At the DFT (r2SCAN) level, InGaO3 [R-3] shows a hole effective mass mh* harmonically averaged over directions of 1.778 m_e.